Computed values

At the PBEsol level, Hf4ZrAg5 (P4/mmm) (remark: without LO-TO splitting) shows a highest phonon wavenumber at q = 0 (without LO–TO splitting) of 171 cm⁻¹. At the PBEsol level, KCsH2Cl4 (I422) (remark: without LO-TO splitting) shows a highest phonon wavenumber at q = 0 (without LO–TO splitting) of 993 cm⁻¹. At the PET-MAD-S 1.6 (machine-learned potential) level, Sn2MgSb2 (Cmc21) (remark: without LO-TO splitting) shows a highest phonon wavenumber at q = 0 (without LO–TO splitting) of 211 cm⁻¹. At the PET-MAD-S 1.6 (machine-learned potential) level, Hg2ZnSTe2 (P3m1) (remark: without LO-TO splitting) shows a highest phonon wavenumber at q = 0 (without LO–TO splitting) of 260 cm⁻¹. According to r2SCAN+D3(BJ), W2HfS8 (P-3m1) (remark: without LO-TO splitting) has a highest phonon wavenumber at q = 0 (without LO–TO splitting) of 542 cm⁻¹. At the PET-MAD-S 1.6 (machine-learned potential) level, Cu3PTe4 (I-42m) (remark: without LO-TO splitting) shows a highest phonon wavenumber at q = 0 (without LO–TO splitting) of 292 cm⁻¹. According to PET-OMAD-S (machine-learned potential), HgCdBe2Se4 (I-42m) (remark: without LO-TO splitting) has a highest phonon wavenumber at q = 0 (without LO–TO splitting) of 486 cm⁻¹. At the PBEsol level, ScMgNO (Pbcm) (remark: without LO-TO splitting) shows a highest phonon wavenumber at q = 0 (without LO–TO splitting) of 627 cm⁻¹. At the rVV10 level, ZrTeBrI (R3m) (remark: without LO-TO splitting) shows a highest phonon wavenumber at q = 0 (without LO–TO splitting) of 233 cm⁻¹. At the SevenNet-0 (machine-learned potential) level, Co2PtAl3 (P3m1) (remark: without LO-TO splitting) shows a highest phonon wavenumber at q = 0 (without LO–TO splitting) of 415 cm⁻¹. According to PET-MAD-S 1.6 (machine-learned potential), Sc5GeTe4 (I4/m) (remark: without LO-TO splitting) has a highest phonon wavenumber at q = 0 (without LO–TO splitting) of 250 cm⁻¹. At the EAM (force field) level, Ag4Pd5 (C2/m) (remark: without LO-TO splitting) shows a highest phonon wavenumber at q = 0 (without LO–TO splitting) of 192 cm⁻¹. According to PET-MAD-S 1.6 (machine-learned potential), Ga2B2P3Sb (R3m) (remark: without LO-TO splitting) has a highest phonon wavenumber at q = 0 (without LO–TO splitting) of 747 cm⁻¹. At the r2SCAN level, VAu2 (Immm) (remark: not the ground state; doubtful: it relaxed to a cell whose proportions differ from the given one's by over 8%; without LO-TO splitting) shows a highest phonon wavenumber at q = 0 (without LO–TO splitting) of 206 cm⁻¹. According to r2SCAN, MoTiCN (P4/mmm) (in the TiZrCN lattice) (remark: without LO-TO splitting) has a highest phonon wavenumber at q = 0 (without LO–TO splitting) of 458 cm⁻¹. At the MACE-MPA-0 (machine-learned potential) level, NbHfBa2Se6 (P4/mmm) (remark: without LO-TO splitting) shows a highest phonon wavenumber at q = 0 (without LO–TO splitting) of 202 cm⁻¹.